non-crystalline Al2O3 with 7.2 surface OH groups per square nanometer, reaction O-H* + Mo(MeCp)(CO)2(NO) → O-Mo(CO)2(NO)* + MeCpH (Mo(MeCp)(CO)2(NO) = dicarbonyl(methylcyclopentadienyl)(nitrosyl)molybdenum) at a full inhibitor layer of acetic acid (bound by AcOH + OH* → C2H3O2* + H2O; 5.4 per nm²), less one molecule per cell,, 1.11 nm² slab cell, gas phase at 10 Pa by transition-state theory on r2SCAN+rVV10 (remark: not checked against measurements; a higher saddle may lie on the way; an unconfirmed saddle; one patch of a glass that a learned potential made; the reference layer relaxed to a lower form; the slab has a lower form; with estimated vibrations) => log10 of the prefactor of the reaction from the adsorbed state in s⁻¹ at 250 °C 11.7, log10[k(250 °C)/s⁻¹] for the adsorbed precursor state reacting -14.5
isolated system of one neutral lithium atom and one neutral nitrogen atom, pair potential normalized to the Coulomb repulsion of the bare nuclei, lowest electronic state obtained by scalar-relativistic r2SCAN (remark: not checked against measurements) => screening function φ(0.05 Å) 0.744, screening function φ(0.07 Å) 0.672, screening function φ(0.1 Å) 0.586, screening function φ(0.125 Å) 0.526, screening function φ(0.15 Å) 0.474, screening function φ(0.2 Å) 0.381
fluorinated (110) surface of rutile SnO2 bearing 9.3 F atoms per nm², reaction Sn(acac)3* + F* → Sn vacancy + SnF(acac)3(g) at a top Sn atom (originally bonded to 5 O and 1 F), surface unit cell of 1.29 nm² by r2SCAN+rVV10 (remark: not checked against measurements; a state may be metastable; crowded by its periodic images; sensitive to the slab's thickness) => energy change on desorption of the etch product 3.73 eV
adsorbate-free GaAs(001) with the c(4×4)α structure, reaction In(CH3)3(g) → In(CH3)2* + CH3* (dissociative adsorption; In(CH3)2 goes to the As atom and CH3 to the Ga atom) at the two atoms of one dimer (bare Ga and bare As), central dimer of the block, 1.28 nm² surface cell by r2SCAN+rVV10 (remark: not checked against measurements) => reaction energy relative to the separated reactants -1.88 eV
one tungsten atom on an unsupported 1H-WS2 monolayer with two neighbouring columns of sulfur removed by RPBE on r2SCAN+rVV10 geometries (remark: the same calculation in r2SCAN+rVV10 missed its lab check) => maximum binding energy over all sites, relative to the free atom (positive = bound) 4.92 eV, energy at the top of the pass-through barrier, relative to the atom far from the sheet -2.69 eV, energy of the lowest-energy site referenced to the adatom on the pristine sheet -4.11 eV, energy at the through-sheet saddle point with respect to an adatom on the defect-free sheet -1.87 eV
amorphous 4:2:3 indium-gallium-zinc oxide, O atom (bonded to 3 In at 2.04 to 2.12 Å), non-defective cell, melt-quench realization 2 by DFT-r2SCAN (remark: such values missed their lab check; a learned potential made the glass) => nuclear quadrupole coupling constant C_Q of ¹⁷O 6.24 MHz, η_Q 0.27
otherwise H-covered Si(001)-2×1, band of the symmetric Si-H stretch of SiH3 bonded to Ge (2 modes per cell) at the reacting site after the step Si2H6(g) → SiH3* + SiH3* (at neighbouring atoms of two dimers in one row (bare Ge and bare Ge)), 2.4 nm² cell by DFT-PBEsol (remark: not checked against measurements; the product may have lower forms; rough, from few k-points) => integrated IR absorption intensity per cell, summed over both in-plane polarisations 72 km/mol
•Si≡O3 defect near the SiO2/Si(110) interface, 4.3 Å into the amorphous SiO2 from interface 2, total charge 0, reaction: Si• + HF → Si-F + H by DFT-r2SCAN (remark: one path at one site in one model; the released atom ends up bonded, not free; may include a change elsewhere in the stack; the reactants have a lower arrangement; only H's modes are counted, with one too many at the saddle; not checked against measurements) => change in forward barrier height due to zero-point energy, for hydrogen -0.032 eV, zero-point energy correction to the forward activation energy, with deuterium -0.023 eV, ZPVE correction to the reverse reaction barrier with H -0.039 eV, zero-point contribution to the barrier of the back reaction with deuterium -0.028 eV, zero-point energy contribution to ΔE of reaction, with hydrogen 0.007 eV, ZPE correction to the reaction energy (D) 0.005 eV
amorphous In-Ga-Zn oxide (In:Ga:Zn = 5:1:3), O atom (bonded to 2 In and 2 Zn at 1.99 to 2.26 Å), defect-free, quenched sample 3 by HSE06 on r2SCAN geometries (remark: such values missed their lab check; a learned potential made the glass) => nuclear quadrupole coupling constant C_Q of ¹⁷O -3.13 MHz
polar orthorhombic (Pca21) ZrO2 with In on 12.5% of the cation sites and Nb on 12.5% of the cation sites, stress-free, one quasi-random Zr24In4Nb4O64 cell by DFT-PBEsol => ⟨ε^S⟩, static relative permittivity 28.0, ε_aa(0) at fixed strain, a being the long axis 23.7, static dielectric tensor component ε_22 at constant strain 30.6, low-frequency dielectric constant along [001], the polar axis, at constant strain 29.6
gas-phase reaction Co(C2H4)(CO)2(NO) → Co(C2H4)(CO)(NO) + CO by a collision-limit estimate on ωB97M(2)//PBE0-D3(BJ) (remark: not checked against measurements; the functionals disagree widely; far from the other functionals) => log10(k∞,max/s⁻¹) at 200 °C -2.5, log10(k∞,max/s⁻¹) at 300 °C 1.0, log10(k∞,max/s⁻¹) at 400 °C 3.5
non-crystalline SiO2 with 4.1 surface OH groups per square nanometer, CF3C2H4SH adsorbed, 1.45 nm² slab cell, gas phase at 10 Pa by transition-state theory on r2SCAN+rVV10 (remark: not checked against measurements; one patch of a glass that a learned potential made; the slab has a lower form) => log10 of the equilibrium fractional coverage of the molecular (non-dissociated) precursor state at 250 °C, ignoring its reactions -6.3
SiHI3 adsorbed on RhSi(011) (MnP type, b < a < c setting) with Si termination by RPBE//rev-vdW-DF2 (remark: the same calculation in rev-vdW-DF2 missed its lab check; some starts fell apart, so it may be short-lived) => E_ads (negative if bound) 0.45 eV, formation energy (gas-phase references: HI, SiH4, H2) -1.36 eV
surface reaction CH3NC(CH3)NCH2(ads) + O(ads) → CH3NC(CH3)NCH(ads) + OH(ads) on Ir(111) by harmonic transition-state theory on RPBE//rev-vdW-DF2 => log10 of the site-normalized forward rate constant in s⁻¹ at unit coverages, 200 °C 0.4, log10 of the site-normalized forward rate constant in s⁻¹ at unit coverages, 300 °C 2.6, log10 of the site-normalized forward rate constant in s⁻¹ at unit coverages, 400 °C 4.2, log10 of the reverse rate coefficient in s⁻¹ per surface site at 300 °C, for unit coverages of the reacting species 5.3
monolayer MoS2 with 2.9 × 10¹⁴ cm⁻² of adsorbed hydrogen, surface unit cell of 1.40 nm² by r2SCAN+rVV10 => avg. Bader partial charge, added H on 3 Mo -0.30 e, mean H-Mo bond distance for added H coordinated to 3 Mo 1.903 Å
monoclinic Ga2O3, Ge_Ga-V_Ga complex, charge -1, spin 1/2, on the Ga site with 4 O at a mean 1.84 Å and the Ga site with 4 O at a mean 1.84 Å, about Cs symmetry, nucleus: Ga with 6 O at 1.91 to 2.05 Å, 2.05 Å from the atom with the most spin, mean of 2 alike by PBEsol on HSE06 geometries (remark: this charge is never the stable one; the isotropic part lacks core polarization) => ⁶⁹Ga isotropic hyperfine coupling -72.6 MHz, Ga-69 dipolar hyperfine constant A_dip (A∥ = A_iso + 2A_dip) 0.80 MHz
reaction Ir(acac)3* → Ir(acac)2* + acac* on Si-terminated IrSi(011) (axes b < a < c), acac: acetylacetonate by r2SCAN+rVV10//rev-vdW-DF2 (remark: the same calculation in rev-vdW-DF2 missed its lab check; DFT didn't follow the whole path) => barrier height from the adsorbed reactant to the transition state 1.10 eV, apparent activation energy relative to the gas-phase reactant -1.43 eV
Wulff shape of monoclinic (P21/c) Hf0.5Zr0.5O2, bare, built from the faces (-101), (-111), (001), (010), (011), (100), (101), (110), (111) by r2SCAN+rVV10 (remark: not checked against measurements) => area share of the (-111) faces 45 %, area share of the (111) faces 33 %, area share of the (001) faces 7 %, area share of the (100) faces 3 %, area share of the (010) faces 8 %, area share of the (-101) faces 1 %
Ru_6 on clean AlN(10-10), putative global minimum, unreacted with the surface by r2SCAN+rVV10 (remark: this method missed its lab check; a larger cell may hold a lower, longer shape; the program warned about an electronic state; the flat form isn't level) => binding energy per atom relative to isolated adatoms (positive = bound) 1.71 eV, E_detach (one atom to an isolated adatom) 2.72 eV, E_form per atom (vs. bulk metal) 1.93 eV, per-atom atomisation energy of the adsorbed cluster into gas-phase atoms, leaving the clean slab 4.74 eV, E_4 + E_2 − E_N (adsorbed clusters, N the total number of atoms) 2.90 eV, E_3 + E_3 − E_N (adsorbed clusters, N the total number of atoms) 3.56 eV
am-InGaZnO4, H atom (neighbours In at 1.72 Å (which has 4 O), In at 2.12 Å (3 O); nearest O at 2.83 and 3.07 Å) at an O vacancy holding one H (charge -1; as H on metal; the missing O was bonded to 2 In and 1 Zn; nearest metals In at 1.9 Å, Zn at 2.2 Å, In at 2.2 Å, Ga at 3.3 Å and Ga at 3.6 Å) by DFT-r2SCAN (remark: such values missed their lab check, which had only other elements; a learned potential made the glass; it may ionize in a larger cell; metals trap two of the electrons, and in HSE06 such forms are almost never as stable as charge +1; includes a lasting rearrangement of the glass) => ²H C_Q 0.078 MHz, η_Q 0.05
amorphous In-Ga-Zn oxide (In:Ga:Zn = 2:1:2), Ga atom (with a share of the trapped electrons; neighbours O at 1.87, 1.92 and 2.12 Å; nearest metal In at 2.72 Å; 1.56 Å from the defect) at an O vacancy holding one H (charge -1; as H on metal; the missing O was bonded to 3 In and 1 Ga; nearest metals Ga at 1.6 Å, In at 2.2 Å, In at 2.4 Å, In at 2.5 Å and Ga at 3.4 Å) by LAK ΔSCF on r2SCAN geometries (remark: not checked against measurements; a learned potential made the glass; it may ionize in a larger cell; metals trap two of the electrons, and in HSE06 such forms are almost never as stable as charge +1; includes a lasting rearrangement of the glass; without the cell's charged background, about 0.2 eV higher per unit of positive charge) => E_B(Ga 2p) − ⟨E_B(Ga 2p, defect-free film)⟩ -0.39 eV
gas-phase dissociation HfCl(NMe2)⁺ → HfCl + NMe2⁺ by ωB97M-V//ωB97X-D3(BJ) (remark: not checked against measurements; a ground state's spin is unsure; the ion is taken intact, though it has a lower isomer) => 0 K dissociation energy 6.21 eV
hexagonal Co [P63/mmc], cleavage along a (0001) plane decorated with N interstitials, N areal density 4.78 nm⁻², i.e. 1 per 4 in-plane primitive cells, uncharged cell, interlayer spacing 1.98 Å at the cut by DFT-PBEsol => traction at a rigid opening displacement of 2.2 Å 3.40 GPa
Fd-3m Si_(1−x)Al_x with x = 1.56% (7.7×10²⁰ substitutional Al atoms per cm³), periodic dopants in the neutral charge state, lattice vectors of the r2SCAN-relaxed undoped host, spin-orbit effects omitted by HSE06 on r2SCAN geometries (remark: this method missed its lab check) => optical hole mass with E_F shifted rigidly in the undoped host bands to give the same hole count 0.370 m0, unscreened ħω_p (undoped host, rigid bands, same hole concentration) 1.70 eV
a-Si3N4 surface bearing 4.3 NH2 groups and 4.3 NH groups per nm², reaction [C5H7O2]* + Hf(OiPr)4 → OiPr* + [C5H7O2]Hf(OiPr)3 (Hf(OiPr)4 = tetraisopropoxohafnium) at a full inhibitor layer of acetylacetone (enol) (bound by Hacac + NH2* → C5H7O2* + NH3; 3.4 per nm²), 1.16 nm² slab cell, gas phase at 10 Pa by transition-state theory on rev-vdW-DF2//r2SCAN+rVV10 (remark: not checked against measurements; crowded by its periodic images; from a constrained structure, not a true saddle; its edge-sharing tetrahedra may be unusually reactive; one patch of a glass that a learned potential made; the slab has a lower form; with estimated vibrations) => log10[k(250 °C)/s⁻¹] for the adsorbed precursor state reacting -42.4
CdS [P63mc], inversion domain boundary of the type IDB* on (10-10) by DFT-r2SCAN => normal displacement across the fault (positive for expansion) 0.099 Å
Si-Ge bond oxidation in an aqueous medium with HO2⁻ as the oxidant (SiGe represented by a Si(GeH3)3-GeH3 cluster), 3 more waters included explicitly, 1 mol dm⁻³ etchant, oxidation proceeds stepwise by PBE0-D3(BJ)/SMD//B3LYP-D4 (remark: this method missed its lab check) => ΔG(separated reactants → reactant complex) at 25 °C 18.2 kJ mol⁻¹, ΔG of TS1 for Si-O bond formation at 25 °C with respect to the separate reactants 47.7 kJ mol⁻¹, ΔG(INT) vs. separated reactants (adduct, 25 °C) 32.4 kJ mol⁻¹, free energy of the second transition state (formation of the Ge-O bond with cleavage of the Si-Ge and O-O bonds) with respect to the isolated reactants at 25 °C 64.5 kJ mol⁻¹, ΔG of the product complex vs. separated reactants (25 °C) -380.3 kJ mol⁻¹
heterostructure of monolayer HfSe2 on polar monolayer CuInP2Se6, √3×√3 on 1×1 cells, rotated by 30°, the polar layer strained to fit, as the polar layer's dipole switches from away from HfSe2 to toward it by rev-vdW-DF2 with spin-orbit coupling (remark: not checked against measurements) => shift of the HfSe2 valence band maximum relative to that of the polar layer -0.248 eV, CBO change (HfSe2 minus polar layer) -0.294 eV, mean electrostatic potential shift Δφ at the atoms of HfSe2 minus that at the atoms of the polar layer 0.264 V
Al [Fm-3m], slip by 1/6[11-2] on (111), under 2% tensile biaxial strain in the plane by DFT-r2SCAN => magnitude of the slip vector 1.664 Å
indium-doped wurtzite AlN (25% of cation sites) with dopants only in alternate basal planes, fully relaxed Al36In12N48 supercell by DFT-PBEsol (remark: not checked against measurements) => a lattice parameter 3.211 Å, c lattice parameter 5.201 Å
bare Pt(111), ordered monolayer of the thiol C11H24S (R-SH → RS* + ½ H2, R = undecyl), 4.28 molecules per nm², 2 per cell by BEEF-vdW on rev-vdW-DF2 geometries (remark: this kind of calculation missed its lab check; such changes were mostly too negative) => work function shift ΔΦ on coating -2.12 eV
bare Mo(110), O atom (in C10H14CuO4; bonded to C and Cu, and to Mo of the surface) of the adsorbed product of the step Cu(acac)2 → Cu(acac)* + acac*, coverage 0.89 per nm² by RPBE ΔSCF on r2SCAN+rVV10 geometries (remark: its lab check passed, but had no case like this; the product may have lower forms) => binding energy E_b of the oxygen 1s level with respect to the Fermi energy after calibration to one experimental line 531.30 eV